First-principles data

one H2O molecule on free-standing graphene with a six-atom hole (one ring) whose 6 rim atoms are replaced by O, at the transition state for passing through; r2SCAN+rVV10; center-of-mass distance from the midplane of the sheet 0.00 angstrom; lateral dist. from CoM to defect center 0.05 angstrom; acute angle between the line from the molecule's O to the mean of its H and the sheet's normal 90 degrees; q_Bader(molecule) -0.02 e; minimum distance between H of the molecule and O of the sheet 1.93 angstrom; longest O-H bond length in the molecule 0.963 Å
one NO molecule on free-standing pristine hexagonal bilayer SiO2, in its well within the opening; r2SCAN+rVV10; center-of-mass distance from the midplane of the sheet 0.10 angstrom; acute angle between the line from the molecule's N to its O and the sheet's normal 0 degrees; q_Bader(molecule) -0.04 e; shortest distance from the molecule's O to the sheet's O 3.02 Å; minimum distance between N of the molecule and Si of the sheet 3.23 angstrom; N-O bond length in the molecule 1.160 Å
one N2 molecule on free-standing pristine monolayer 1H-MoS2, noncovalently adsorbed; r2SCAN+rVV10; center-of-mass distance from the midplane of the sheet 4.89 angstrom; acute angle between the molecule's axis and the sheet's normal 86 degrees; q_Bader(molecule) -0.01 e; minimum distance between N of the molecule and S of the sheet 3.60 angstrom; N-N bond length in the molecule 1.099 Å; displacement of the most displaced sheet atom 0.00 angstrom
one O2 molecule on free-standing monolayer 1H-WSe2 with two Se vacancies, one in each face and as close as they can be, in its physisorption well; r2SCAN+rVV10 (remark: the molecule can also react with the sheet); center-of-mass distance from the midplane of the sheet 3.94 angstrom; lateral dist. from CoM to defect center 0.32 angstrom; acute angle between the molecule's axis and the sheet's normal 69 degrees; q_Bader(molecule) -0.05 e; minimum distance between O of the molecule and Se of the sheet 3.46 angstrom; minimum distance between O of the molecule and W of the sheet 3.96 angstrom
free-standing monolayer h-BN with one H-functionalized pore (six-atom ring vacancy, one H at each of the 6 rim sites) and a single H2 molecule on the sheet, noncovalently adsorbed; r2SCAN+rVV10; center-of-mass distance from the midplane of the sheet 2.40 angstrom; lateral dist. from CoM to defect center 0.72 angstrom; acute angle between the molecule's axis and the sheet's normal 72 degrees; q_Bader(molecule) 0.00 e; shortest distance from the molecule's H to the sheet's H 2.62 Å; minimum distance between H of the molecule and N of the sheet 3.12 angstrom
one H2 molecule on free-standing monolayer 1H-WS2 with two S vacancies, one in each face and as close as they can be, dissociated and chemisorbed; r2SCAN+rVV10 (remark: one such state, which may not be the lowest); center-of-mass distance from the midplane of the sheet 0.00 angstrom; lateral dist. from CoM to defect center 0.02 angstrom; Bader charge of the molecule's atoms together -0.82 e; minimum distance between H of the molecule and W of the sheet 1.98 angstrom; H-H distance between the molecule's formerly bonded atoms 2.012 Å; displacement of the most displaced sheet atom 0.18 angstrom